Simulation summary

amorphous indium zinc oxide with an atomic In:Zn ratio of 1:2, O atom (bonded to 1 In and 3 Zn; 2.74 Å from the defect) at an O vacancy (charge +2; the missing O was bonded to 2 In and 2 Zn; nearest metals In at 2.2 Å, Zn at 2.2 Å, In at 2.3 Å, Zn at 2.8 Å and Zn at 3.4 Å) by r²SCAN (remark: such values missed their lab check; a learned potential made the glass; the sign means little, as η is near 1) -> oxygen-17 quadrupolar coupling C_Q 1.89 MHz, EFG asymmetry parameter η 0.96
bare bixbyite In2O3(111), Zr atom (in Cl3Zr; bonded to 3 Cl, and to 3 O of the surface) of reacted ZrCl4 (split into Cl3Zr (on In and O) and Cl (on In)), coverage 0.56 per nm² by r2SCAN on r2SCAN+rVV10 geometries (remark: other products may be lower) -> ground-state Bader charge of Zr 2.49 e, Bader charge on Zr in the core-hole state, including the charge of the hole 2.46 e, change in adsorbate Bader electron population from the ground state to the core-hole state (overestimates electron transfer) 0.55
aqueous acid–base equilibrium [Au(C₂H₃O₂)(H₂O)] ⇌ H⁺ + [Au(C₂H₃O₂)(OH)]⁻, ligand, in any protonation state: acetate by r2SCAN-D4/SMD//B3LYP-D4 with no outer waters and a literature proton hydration energy (remark: the same calculation in ωB97M-V/SMD missed its lab check; the method's mean absolute error on like measurements is 4.0 log units) -> −log Ka at 25 °C 3.5
Si₂₈B₆P₄O₇₅ model of BPSG with three B and two P for every 14 Si, reaction Si-O + HBr → Si-Br + H-O of one molecule with one Si-O bond, for cleavage of one 1.62 Å bond selected for a low transition-state energy, where the attacked Si has 4 O neighbors and the departing O has 2 Si neighbors, with an Si–O–Si angle of 137° by r2SCAN+rVV10 (remark: barely checked against measurements; the glass is a bond-switching model; probably about 0.2 eV too low, to judge by coupled cluster on molecules) -> transition-state energy relative to the gas-phase molecule and pristine glass 0.88 eV, energy barrier relative to the most stable pre-reaction complex at the bond 1.28 eV
OH-terminated anatase TiO₂(001) (4.7 terminal OH nm⁻²), C atom (in C11H24N3Zr; bonded to 3 H and N; one of 6 alike) of reacted ZrCp(NMe2)3 (turned into C11H24N3Zr (with H from the slab, on O)), at a coverage of 0.78/nm² by r2SCAN on r2SCAN+rVV10 geometries (remark: the real surface's full reconstruction is left out; other products may be lower) -> ground-state Bader charge of C 0.45 e, Bader charge on C in the core-hole state, including the charge of the hole -0.73 e, change in adsorbate Bader electron population from the ground state to the core-hole state (overestimates electron transfer) 0.07, difference between the highest and lowest initial-state C 1s shifts of like atoms 0.84 eV
amorphous InGaZnO4 of low density (5.53 g/cm³), hydroxyl's O at interstitial H (charge +1) by HSE06 ΔSCF on r2SCAN geometries (remark: a learned potential made the glass; without the cell's charged background, about 0.2 eV higher per unit of positive charge; some sites aren't minima in HSE06; some sites include a lasting rearrangement of the glass) -> avg. ΔBE(O 1s) (37 sites, vs. mean O BE of the defect-free film) 1.57 eV, O 1s chemical shift with respect to the average O 1s binding energy in the defect-free film, lowest of 37 sites 0.58 eV, shift in O 1s core-electron binding energy (ΔCEBE) from the O average of the film without defects, maximum of 37 sites 2.64 eV, O 1s core-level binding energy shift relative to the O average in the defect-free film, averaged over the 7 sites bonded to 1 Ga and 2 Zn 1.93 eV, O 1s BE shift vs. the defect-free film's O mean (average of the 6 sites with 2 In as bonded neighbors) 1.30 eV
amorphous In-Ga-Zn oxide (In:Ga:Zn = 5:1:3), H atom (neighbours In at 1.74 Å (which has 3 O), Zn at 1.98 Å (4 O), In at 2.34 Å (5 O); nearest O at 2.44 and 2.46 Å) at an O vacancy with one H 2.4 Å away (charge -1; as H on metal; the missing O was bonded to 2 In, 1 Ga and 1 Zn; the metals nearest to the vacant site are In at 1.5 Å, In at 1.8 Å, Zn at 2.6 Å, Ga at 2.9 Å and Zn at 3.7 Å) by LAK on r2SCAN geometries (remark: such values missed their lab check, which had only other elements; a learned potential made the glass; it may ionize in a larger cell; metals trap two of the electrons, and in HSE06 such forms are almost never as stable as charge +1) -> C_Q(²H) 0.065 MHz, EFG asymmetry parameter η 0.46
Ta replacing Si at the coincidence-lattice interface between Si-terminated CoSi₂(111) and N-terminated TaN(0001) in the WC structure, 1 solute per 0.86 nm², 7:12 surface unit cell match, twist angle 10.9°, TaN strain -2.2% and -2.2% by r²SCAN (remark: not checked against measurements; an idealized interface, with no sites tried inside the TaN; a lower structure may exist; the clean interface may be only metastable) -> min E_seg vs. substitutional solute in bulk CoSi₂ (E_seg < 0: segregation favored) -1.70 eV
MoOBr* → MoBr* + O* on Si-terminated Mo₃Si(110) with 8.9 O nm⁻² preadsorbed, periodic surface cell of 1.35 square nanometres by r2SCAN+rVV10//rev-vdW-DF2 (remark: the same calculation in rev-vdW-DF2 missed its lab check on clean surfaces' barriers; the surface itself rearranges; the layer has a lower arrangement that the search missed; the layer rearranges into a higher form than its reference, and a lower one may exist) -> transition-state energy relative to the adsorbed reactant 0.70 eV
amorphous mixed oxide of indium, gallium and zinc in the atomic proportions 2:1:1, O atom (neighbours In at 2.10 Å (which has 6 O), In at 2.22 Å (4 O), In at 2.32 Å (6 O), In at 2.36 Å (6 O); 2.91 Å from the defect) at an O vacancy with one H 2.4 Å away (charge 0; as H on metal; the missing O was bonded to 1 In and 2 Ga; the metals nearest to the vacant site are In at 1.8 Å, In at 2.4 Å, Ga at 2.6 Å, Zn at 3.0 Å and Ga at 3.5 Å) by HSE06 on r2SCAN geometries (remark: a learned potential made the glass; this form is never the stable one in HSE06) -> s contribution to the local spin moment in the PAW sphere 0.008 electrons, p-orbital spin population in the atom's PAW sphere 0.123 electrons
interstitial B hopping along the (110) twin boundary in MnP-type NiSi by RPBE (remark: not checked against measurements; the defect's lowest form includes an antisite, and might come apart; some host atoms leave their sites in the lowest form) -> Em along [001] 0.50 eV, Em along [1-10] 0.50 eV, lowest-direction migration energy relative to bulk -0.28 eV, migration barrier in the easiest direction minus the bulk's, plus the segregation energy -0.70 eV
one niobium atom incorporated on the silicon sublattice of ScSi at 0.4 Å below the scandium-terminated (010) face, axes labelled so that c < a < b by rev-vdW-DF2 -> vertical position of Nb above the clean surface's outermost atoms 0.10 Å, Nb offset from the lattice site 0.49 Å, d_min(Nb–Si) 2.66 Å, d_min(Nb–Sc) 2.74 Å, net charge on niobium (Bader partitioning) -0.69 e, max. host atom displacement 0.18 Å
amorphous ZrO₂ network, one triplet O2 molecule, at one cell's bottleneck, in a ring of 5 Zr and 5 O atoms, centred 1.09 Å from the nearest atom of the undisturbed glass, closest contact O to O 2.15 Å by r2SCAN+rVV10 (remark: a learned potential made the glass; bonds of the glass change; the search can miss sites where the gas takes an electron or reacts; for the intact gas, which may also react with the glass; the gas is partly an ion, which semilocal DFT favours; some of the gas's spin passes to the glass; one of the path's saddles is unconfirmed, so the barrier may be too low; a lower path may be missing) -> jump length across the barrier 2.4 Å, maximum net host-atom displacement Δr_max for the jump 1.9 Å, single-jump Ea from the less stable side (coarser settings) 0.68 eV, single-hop migration barrier from the deeper site (coarser settings) 2.28 eV
polar orthorhombic (Pca21) Hf₀.₅Zr₀.₅O₂ with Ba on 3.12% of the cation sites and compensating vacancies on 1.56% of the O sites, +3% biaxial strain relative to the polar phase's (111) plane, lowest-energy orientation for this phase, one Zr₁₆Hf₁₅BaO₆₃ SQS cell by HSE06 on r2SCAN+rVV10 geometries (remark: not checked against measurements) -> energy relative to the polar orthorhombic Pca2_1 film 0.0 meV per formula unit
O vacancy close to the o-HfO₂(100)/a-SiO₂ heterointerface, 0.3 Å into the orthorhombic HfO2 from interface 2, at a site bonded to 2 Hf + 1 Si, Fermi level at the VBM of orthorhombic HfO2, against O2 molecules by HISS (remark: one site in one model; the defect moves or rebonds away from this site; not converged with the cell's size; not checked against measurements) -> defect formation energy E_f for q = +2 -2.98 eV
amorphous indium gallium oxide with an atomic In:Ga ratio of 1:5, In atom (with a share of the trapped electrons; neighbours O at 2.18, 2.19, 2.19, 2.21 and 2.53 Å; nearest metal In at 2.86 Å; 3.7 Å from the defect) at interstitial H (charge -1; as a hydroxyl; nearest metals Ga at 2.5 Å, Ga at 2.6 Å, Ga at 2.8 Å, Ga at 3.0 Å and Ga at 3.2 Å) by LAK ΔSCF on r2SCAN geometries (remark: not checked against measurements; a learned potential made the glass; metals trap two of the electrons, and in HSE06 such forms are almost never as stable as charge +1; includes a lasting rearrangement of the glass; without the cell's charged background, about 0.2 eV higher per unit of positive charge) -> In 3d BE shift vs. mean In BE of the defect-free film -0.35 eV
tetragonal (P42/nmc) Hf0.5Zr0.5O2 with Ti on 12.5% of the cation sites, clamped to the polar phase's (111) plane at +2% biaxial strain, in its own lowest orientation, one quasi-random Hf14Zr14Ti4O64 cell by GGA-PBEsol (remark: not checked against measurements; the tetragonal cell is distorted, and is tetragonal only on average) -> calculated energy gap (counting any defect levels) 3.04 eV
cubic diamond (C), substitutional O dopant, M_tot = 1 μ_B at q = -1, M_tot = 0 μ_B at q = -2 by HSE06 + one-dimensional multiphonon theory (remark: such values missed their lab check badly, and real capture can be far faster) -> electron capture cross section by direct multiphonon emission at 300 K for the defect in charge state -1 3.1e-19 cm², electron capture cross section by direct multiphonon emission at 150 K for the defect in charge state -1 3.5e-20 cm², electron capture cross section by direct multiphonon emission at 450 K for the defect in charge state -1 7.6e-19 cm², electron capture coefficient Cn at 300 K by direct multiphonon capture, initial charge state -1 5.1e-12 cm³/s, apparent activation energy for thermally activated electron capture, from σn(T) near 300 K, capture at charge -1 0.07 eV
Ni₂Al₃ intermetallic in P-3m1, trigonal, vacancy-mediated In diffusion, replacing aluminum, with an aluminum-site vacancy as its partner by PBEsol on r2SCAN geometries (remark: not checked against measurements; an upper bound; activation energies built on it missed their lab check) -> migration barrier within the (001) plane 1.11 eV, upper bound on the migration barrier for three-dimensional diffusion 1.62 eV, maximum saddle-point energy of the dopant-moving jumps, with the lowest dopant–vacancy pair as zero 0.63 eV
sinoite (Si₂N₂O), C at the N position paired with antisite N on the O sublattice, charge +1, spin 1/2, about C1 symmetry, nucleus: C with 1 N at 1.48 Å and 3 Si at 1.83 to 2.02 Å, part of the defect, 1.48 Å from the atom with the most spin by HSE -> carbon-13 contact hyperfine coupling 6.18 MHz, axial component b of the carbon-13 hyperfine tensor (A∥ = a + 2b) 28.2 MHz, atomic spin population (Voronoi partitioning) 0.277 electrons, atomic s spin population ρs (PAW sphere) 0.006 electrons, p-orbital spin population in the atom's PAW sphere 0.139 electrons
F/Si₀.₅Ge₀.₅(100)-(2×1) at a coverage of one F on each dimer atom, etch step (*Ge)(*Si)GeF2 + HF(g) → (*Si)GeF3 + *GeH (HF breaking the Ge-Ge back bond; once the site has reacted with 1 F2), at the Ge initially bonded to F at 1.72 and 1.78 Å, Si at 2.40 Å and Ge at 2.43 Å, breaking its 2.43 Å bond, 1.22 nm² cell by r2SCAN+rVV10 (remark: this method missed its lab check on barriers; one random arrangement of the alloy) -> forward barrier from the adsorbed state 1.96 eV, energy of the transition state with respect to the infinitely separated reactants 1.39 eV, reverse barrier height 1.41 eV
SiH₂Cl + GeH₃Cl abstraction channel of the gas-phase SiH₂Cl₂ + GeH₃ reaction by PBE0-D3(BJ)//ωB97X-D3(BJ) (remark: the same calculation in ωB97M-V missed its lab check on activation energies) -> enthalpic barrier at 298 K from infinitely separated reactants along the doublet reaction path 73.2 kJ mol⁻¹
sphalerite ZnTe, Sn at the Te position, defects of charge -2 at 1×10²⁰ cm⁻³, 300 K, single-mode relaxation time approximation, no scattering by free electrons or holes by PBEsol (partly with r2SCAN force constants) + T-matrix and Boltzmann transport (remark: the same calculation in r2SCAN missed its lab check on dopants that give free carriers; the defect's scattering is probably a little low; the change in the bonds probably reaches beyond the atoms calculated) -> phonon frequency f_50 at 50% of the accumulated κph 0.88 THz, Λph at 50% cumulative κph 500 nm
amorphous Si₄₀C₄₄H₆₀ (SiC:H, [H] = 42 at.%), reaction Si-H + HBr → Si-Br + H2 of one molecule with one Si-H bond, for a single site chosen for its low-energy transition state, bond length 1.49 Å, the Si under attack bound to 1 H and 3 C and the departing H to 1 Si by r2SCAN+rVV10 (remark: not checked against measurements; the glass is a bond-switching model) -> reactant complex energy with respect to the isolated molecule and the empty glass -0.01 eV
Cl-atom loss on electron ionization of gaseous LaCl₂(NiPr₂) (products: LaCl(NiPr₂)⁺ + Cl + 2 e⁻) by ωB97M-V//ωB97X-D3(BJ) (remark: not checked against measurements) -> thermodynamic threshold (T = 0 K) 10.26 eV
HF-loaded (6.1 per nm²) GaN(10-10) with one OH bound to each top Ga and one H bound to each top N, reaction HF(g) → HF(surface, split or whole), in-plane supercell area: 0.99 nm2 by rev-vdW-DF2//r2SCAN+rVV10 (remark: not checked against measurements; a rebuilt layer, which a real surface needn't reach) -> mean ΔE_rxn from zero up to this coverage -1.04 eV, ΔEr averaged over the coverage interval starting at 4.1 nm⁻² and ending at this coverage -0.90 eV
layer of atomic F on the Si-terminated tetragonal WSi2(112) surface, 4.8 at./nm² of F by BEEF-vdW on rescaled rev-vdW-DF2 geometries (remark: the same calculation in rev-vdW-DF2 missed its lab check on pure metals) -> integral adsorption energy per F atom relative to gaseous HF − ½ H₂, negative if exothermic -1.71 eV
clean Cu(111), band of the bend of CH bonded to two C and Ru (mixed with the C-C stretch of CH bonded to two C and Ru; the highest in wavenumber of 6 such; 2 modes per cell) at the reacting site after the step RuCp2 → Ru(C5H5)* + C5H5*, slab model with a cell area of 0.9 nm² by GGA-PBEsol (remark: not checked against measurements; the product may have lower forms) -> surface-normal component of the infrared intensity per cell 0.0 km/mol
wurtzite Al₀.₆₇Sc₀.₃₃N(0001) film sandwiched between Ti-terminated TiN(111) electrodes under short-circuit conditions, 8 cation planes thick, ordered alloy with zigzag chains of the rarer cation, rock-salt TiN strained to fit the film, abrupt single-domain model, with Ta in place of the metal of the electrode's first plane at its top interface by TASK on r2SCAN+rVV10 geometries (remark: not checked against measurements; the electrode is strained by up to 5.6%; an electrode reconstructed; such voltages were far off in lab checks, mostly with the wrong sign) -> Vbi at D = 0 (top electron barrier minus bottom) -0.05 V
rhombohedral Bi2Te3 in R-3m, interstitial Ni by r2SCAN+rVV10 -> minimum Ni–Te interatomic distance in charge state +2 2.52 Å, minimum Ni–Te interatomic distance in charge state +1 2.50 Å
H-transfer step from adsorbed CH₃C(CH₃)OH to the W(110) surface, CH₃C(CH₃)OH* → CH₃C(CH₂)OH* + H* by rev-vdW-DF2 -> stretched C-H bond length in the TS geometry (bond breaking) 1.50 Å, imaginary frequency of the transition state (magnitude, rigid slab) 909 cm^-1, net charge on the adsorbate at the saddle point (Bader partitioning) -0.56 e, ZPE difference between transition state and initial state -0.15 eV
InP (110) surface, bare before adsorption, with 16.3 × 10¹⁴ O atoms/cm² adsorbed, removal of one surface atom as PO(g), in-plane supercell area: 1.47 nm2 by RPBE//r2SCAN+rVV10 (remark: not checked against measurements; a rebuilt layer, which a real surface needn't reach; an upper bound) -> lowest removal energy found among the sites, with any ligands supplied by the surface 4.42 eV